compound & symmetry & case & functional & phonon thermal conductivity along the c axis at 900 K from r2SCAN Boltzmann transport calculations [W/mK] \\
\hline
B2 Be2 O5 & Cmc2$_{1}$ & temperature: 900 & r2SCAN meta-GGA & 20.42 \\